Calculated properties

r2SCAN predicts that Nb2V3Si4 (niobium vanadium silicide) (space group P2_1/c) has a shear modulus of 111 GPa and a Young's modulus of elasticity of 281 GPa.
r2SCAN predicts that Pd2InO4 (palladium indium oxide) (space group I4_1/a) has a shear modulus of 69 GPa and a Young's modulus of elasticity of 182 GPa.
optB86b-vdW gives Pd2Se3 (space group Pmmn) a total magnetic moment per atom of 0.00 μB per atom.
r2SCAN gives TiGeSi (space group C2/c) a total magnetic moment per atom of 0.00 μB per atom.
r2SCAN gives BaCdO2 (space group Pnma) an a-axis lattice thermal conductivity at 300 K (r2SCAN, phonon BTE) of 3.48 W m-1 K-1, a κph(300 K) parallel to b from the Peierls–Boltzmann equation at the r²SCAN level of 4.01 W m-1 K-1, a lattice thermal conductivity κL in the c direction at 300 K from the phonon BTE with the r2SCAN functional of 3.48 W m-1 K-1, a phonon mean free path at 50% cumulative lattice thermal conductivity at 300 K (BTE, r2SCAN) of 22.2 nm, an isotope-pure κph at T = 300 K, averaged over directions (BTE, r2SCAN) of 3.68 W m-1 K-1 and a τ_4ph⁻¹/τ_tot⁻¹ for heat-carrying modes (r2SCAN-BTE, T = 300 K) of 6.6 %.
r²SCAN+rVV10 predicts that Y2AlTe (yttrium aluminum telluride) (space group Cmcm) has a bulk modulus B0 of 67 GPa.
r2SCAN predicts that Y3P2Se (space group P-3m1) has a formation energy of -2.01 eV atom⁻¹.
Boltzmann equation in r²SCAN predicts that Y3GaO6 (yttrium gallium oxide) (space group R-3) (temperature: 300) has a directionally averaged lattice contribution to the thermal conductivity at 300 K (DFT, r2SCAN) of 8.34 W m-1 K-1, a lowest directional κL at 300 K (r2SCAN, phonon BTE) of 7.48 W m-1 K-1, a max-to-min anisotropy ratio of the phonon thermal conductivity at 300 K from r²SCAN BTE calculations of 1.17, a mode-averaged phonon linewidth normalized by frequency at 300 K with the r2SCAN meta-GGA of 2.1 % and an off-diagonal share of the lattice thermal conductivity at 300 K from r2SCAN Boltzmann transport of 7.76 %.
r2SCAN gives VFe14Ge (vanadium iron germanide) (space group Cmmm) a mean atomic volume of 11.9 Å³ per atom.
r²SCAN+rVV10 predicts that a (10-12) slab of ordered Ba1.5Sr1.5SbN (space group P6_3/mmc) has a surface formation energy of 0.75 J/m^2.
r2SCAN gives a (01-12) slab of LaAgO2 (lanthanum silver oxide) (space group R-3m) an ionization energy of 4.80 eV.
AMSET (on r²SCAN's bands) predicts that SnSe2 (space group P21/c) has a μe in the photodiode of 81.9 cm²/Vs and a mobility μp of holes in the photodiode material of 2.6 cm²/Vs.
r²SCAN+rVV10 predicts that zinc-blende Sn0.5Ge0.5 has a width of the photon-energy interval showing hyperbolic behaviour of 0.00 eV, a chroma C* of 4, a lightness L* of 71, an a* of 4, a CIELAB yellow-blue coordinate b* of -2 and a flat-surface solar absorptance of 54 %.
PBEsol, with HSE06's band energies gives Cd3Se2S (space group Cc) an ambipolar electron-hole mobility of 94 cm²/Vs.
r2SCAN gives ordered In0.5Al0.5N (space group Pmc2_1) a formation energy of -0.83 eV atom⁻¹.
PBEsol predicts that a (011) slab of Sc6CP2 (space group P2_1/c) has a surface formation energy of 1.43 J/m^2.